Within rev-vdW-DF2, Cl in place of one Si atom 0.4 Å below the Si-terminated ZrSi2(021) surface (axes c < a < b) is found to have a h_Cl above the clean-surface top atomic plane of 0.03 Å, a Cl displacement from the ideal lattice site of 0.61 Å, a nearest-neighbor Cl–Zr distance of 2.76 Å, a nearest-neighbor Cl–Si distance of 3.11 Å, a Bader charge of the chlorine atom of -0.71 e and a max. host atom displacement of 0.21 Å.
the NiAl(110) slab with one Cl atom substituted at the Ni site 4.2 Å below its Al/Ni-terminated surface was studied in rev-vdW-DF2, where its h_Cl above the clean-surface top atomic plane equals -4.13 Å, its Cl displacement from the ideal lattice site equals 0.03 Å, its nearest-neighbor Cl–Al distance equals 2.56 Å, its nearest-neighbor Cl–Ni distance equals 2.96 Å, its Bader charge of the chlorine atom equals -1.16 e and its max. host atom displacement equals 0.20 Å.
Within rev-vdW-DF2, Cl_Si in WSi2(112) (tetragonal phase, Si termination, depth 2.5 Å) (remark: metastable, as a structure with a displaced host atom lies over 1 eV lower) is found to have a h_Cl above the clean-surface top atomic plane of -2.48 Å, a Cl displacement from the ideal lattice site of 0.04 Å, a nearest-neighbor Cl–W distance of 2.55 Å, a nearest-neighbor Cl–Si distance of 2.69 Å, a Bader charge of the chlorine atom of -0.67 e and a max. host atom displacement of 0.41 Å.
the RhAl(110) slab with one Cl atom substituted at the Rh site 4.3 Å below its Al/Rh-terminated surface was studied in rev-vdW-DF2, where its h_Cl above the clean-surface top atomic plane equals -3.72 Å, its Cl displacement from the ideal lattice site equals 0.62 Å, its nearest-neighbor Cl–Al distance equals 2.39 Å, its nearest-neighbor Cl–Rh distance equals 2.57 Å, its Bader charge of the chlorine atom equals -0.98 e and its max. host atom displacement equals 0.25 Å.
Cl in place of one Ir atom 2.2 Å below the Ir(111) surface was studied in rev-vdW-DF2, where its h_Cl above the clean-surface top atomic plane equals -1.46 Å, its Cl displacement from the ideal lattice site equals 0.73 Å, its nearest-neighbor Cl–Ir distance equals 2.32 Å, its Bader charge of the chlorine atom equals -0.23 e and its max. host atom displacement equals 0.19 Å.
Within rev-vdW-DF2, Cl in place of one Co atom 2.1 Å below the Al/Co-terminated CoAl(110) surface (Cl relaxes off the site) is found to have a h_Cl above the clean-surface top atomic plane of -1.31 Å, a Cl displacement from the ideal lattice site of 0.99 Å, a nearest-neighbor Cl–Co distance of 2.32 Å, a nearest-neighbor Cl–Al distance of 2.40 Å, a Bader charge of the chlorine atom of -1.00 e and a max. host atom displacement of 0.85 Å.
Cl-substituted C54-TiSi2(111) (Si-terminated, one Si → Cl, site depth 3.1 Å) (shortest axis a, longest axis c) was studied in rev-vdW-DF2 (remark: the clean surface is partly reconstructed), where its h_Cl above the clean-surface top atomic plane equals -3.23 Å, its Cl displacement from the ideal lattice site equals 0.12 Å, its nearest-neighbor Cl–Ti distance equals 2.47 Å, its nearest-neighbor Cl–Si distance equals 2.73 Å, its Bader charge of the chlorine atom equals -0.80 e and its max. host atom displacement equals 0.26 Å.
Within rev-vdW-DF2, Cl absorbed interstitially just beneath the Al3Sc(111) surface with Al/Sc termination (areal chlorine concentration 1.1 nm⁻², lowest-energy configuration with the atom 2.15–4.3 Å below the surface) (remark: a host atom moved far off its site) is found to have a h_Cl above the clean-surface top atomic plane of -3.65 Å, a nearest-neighbor Cl–Al distance of 2.29 Å, a nearest-neighbor Cl–Sc distance of 2.50 Å and a Bader charge of the chlorine atom of -1.28 e.
an adatom of chlorine on the (110)-oriented molybdenum surface (Cl areal density 1.8 nm⁻², minimum-energy site) was studied in rev-vdW-DF2, where its h_Cl above the clean-surface top atomic plane equals 1.93 Å, its nearest-neighbor Cl–Mo distance equals 2.49 Å and its Bader charge of the chlorine atom equals -0.60 e.
Within rev-vdW-DF2, subsurface interstitial Cl under the Si-terminated NiSi2(111) surface (2.0 Cl atoms/nm², most stable site up to 2.58 Å deep) (remark: a host atom moved far off its site; metastable, as a structure with a displaced host atom lies over 1 eV lower) is found to have a h_Cl above the clean-surface top atomic plane of -2.25 Å, a nearest-neighbor Cl–Ni distance of 2.13 Å, a nearest-neighbor Cl–Si distance of 2.15 Å and a Bader charge of the chlorine atom of -0.84 e.
Within rev-vdW-DF2, a substitutional chlorine impurity on a host site 0.8 Å below the stepped (10-15) face of ruthenium (off-site relaxation of Cl) (remark: metastable, as the impurity lies lower away from the site) is found to have a h_Cl above the clean-surface top atomic plane of 0.74 Å, a Cl displacement from the ideal lattice site of 2.37 Å, a nearest-neighbor Cl–Ru distance of 2.41 Å, a Bader charge of the chlorine atom of -0.47 e and a max. host atom displacement of 0.08 Å.
Within rev-vdW-DF2, atomic Cl on the Pt(111) surface (2.1 Cl atoms/nm², most stable site) is found to have a h_Cl above the clean-surface top atomic plane of 1.84 Å, a nearest-neighbor Cl–Pt distance of 2.50 Å and a Bader charge of the chlorine atom of -0.27 e.